Calculated properties

At the PET-OMat-S+D3(BJ) (machine-learned potential) level, Au2HgSiS2Se2 [Fmm2] shows a softest optical mode frequency at q = 0 (negative if unstable) of -34.70 cm⁻¹.
At the SevenNet-l3i5 (machine-learned potential) level, ordered La2Rh2Al0.5In0.5 [C2/m] shows a B0 of 81 GPa.
According to DFT (PBEsol), Ca3LaPd4 [P4/mmm] has a DOS within ~0.2 eV of EF of 0.356 states/eV per atom, a Hill shear modulus of 25.74 GPa, an E_VRH of 68.01 GPa, a second-order elastic constant C11 of 106.1 GPa, a second-order elastic constant C12 of 43.07 GPa and a second-order elastic constant C13 of 46.20 GPa.
According to DFT (r2SCAN), Ta3Mo2CN4 [P3m1] has a DOS within ~0.2 eV of EF of 0.216 states/eV per atom, a Hill shear modulus of 235.7 GPa, an E_VRH of 579.6 GPa, a second-order elastic constant C11 of 662.5 GPa, a second-order elastic constant C12 of 195.3 GPa and a second-order elastic constant C13 of 170.2 GPa.
According to DFT (PBEsol), LiP3O8 [C2/m] has a formation energy from the elements of -2.16 eV/atom.
At the RPA@r2SCAN level, TaMoW4 [C2/m] shows a formation energy from the elements of -0.05 eV/atom.
At the DFT (PBEsol) level, NiAg [Pmma] (moments aligned ferromagnetically) shows a DOS within ~0.4 eV of EF of 1.518 states/eV per atom, an electron spin polarization in an energy window around EF of -29.92 % and a largest atomic spin magnetic moment of 0.285 μB.
According to HSE06+BSE, strontium dioxide [I4/mmm] (ε_[100] = +2%, uniaxial) has a binding energy Eb of the lowest-energy direct exciton of 1.470 eV and a n(589 nm) with excitonic effects of 1.885.
According to DFT (r2SCAN), La6InGa2 [P-62m] has a mean atomic volume of 31.5 A^3/atom.
At the DFT (r2SCAN) level, InAl5PAs5 [P3m1] shows a unit cell dimension a of 4.026 Å, a c lattice constant of 19.93 Å, a mass per unit volume of 3.889 g/cm^3 and a mean nearest-neighbour (NN) spacing of 2.464 Å.
At the SevenNet-l3i5 (machine-learned potential) level, TiNb2 [Cmcm] (-2% equibiaxial strain in (100)) shows a strain energy Es of 4.755 meV atom⁻¹ and an average in-plane stress (tensile positive) of -2.112 GPa.
According to MACE-MPA-0 (machine-learned potential), Cd3Sn2SSe4 [R3m] has a formation energy from the elements of -0.47 eV/atom.
At the DFT (r2SCAN) level, Sc2Co3Al [P63/mmc] (on the lattice of Sc2Co3In) shows a mean nearest-neighbour (NN) spacing of 2.649 Å and a mean bond length between the Al site and its 6 nearest neighbours of 2.634 Å.
At the PET-MAD-S 1.6+D3(BJ) (machine-learned potential) level, Ca2Al2Te5 [P-3m1] shows a mean atomic volume of 32.5 A^3/atom.
According to DFT (r2SCAN), Sc5AgS8 [F-43m] ((111) biaxial strain, ε∥ = +1%, ε⊥ = 0) has a calculated energy band gap of 1.72 eV.
According to PBEsol+D3(BJ), In3AlN2As2 [P3m1] has a mean atomic volume of 19.5 A^3/atom.